Simulation summary

[r2SCAN molecular dynamics] free h-BN monolayer in vacuum, one impact of a neutral 5 eV F atom, impinging along the normal, aimed 0.1 Å from the highest B, with the line 0.10 Å from an B atom and 1.38 Å from an N atom at the top, surface at 0 K, depths below the host's highest atom (above it negative) (remark: one trajectory, not a mean): E_kin of the slab at 76.8 fs = 2.64 eV, E_kin of the slab at 118.8 fs = 2.09 eV
[r2SCAN] amorphous oxide with a metal composition of In:Ga:Zn = 3:1:1, Ga atom (bonded to 4 O; 3.91 Å from the defect) at an O vacancy holding two H (charge 0; as two H on metals; the missing O was bonded to 3 In and 1 Zn; nearest metals In at 2.1 Å, In at 2.1 Å, Zn at 2.3 Å, In at 2.5 Å and Zn at 2.9 Å) (remark: such values missed their lab check; a learned potential made the glass): ⁷¹Ga NMR quadrupolar coupling parameter C_Q = -8.0 MHz, asymmetry parameter of the nuclear quadrupole interaction = 0.27
[DD-PBE0 on HSE06 geometries] θ-Al2O3 (C2/m), fluorine–fluorine complex (F_{O}–F_{O}), charge -1, spin 1/2, on the O site with 3 Al at a mean 1.83 Å and the O site with 3 Al at a mean 1.79 Å, about C1 symmetry, nucleus: F with 2 Al at 1.81 to 1.82 Å, part of the defect, 3.0 Å from the atom with the most spin: ¹⁹F isotropic hyperfine interaction A_iso = 32.6 MHz, axial component b of the fluorine-19 hyperfine interaction (A∥ = a_iso + 2b) = 6.03 MHz, net unpaired spin inside the atomic Voronoi polyhedron = 0.011 electrons
[r2SCAN] Br/Si(100)-(2×1) (two Br per dimer, one on each atom), recoil ejection of Si from the surface, Si kicked along the outward surface normal, bonded by 4 Si-Si bonds, 3.31 Å beneath the topmost atom, 1.18 nm² supercell, T = 0 K: mean length of the Si-Si bonds anchoring it to the surface, before the kick = 2.35 Å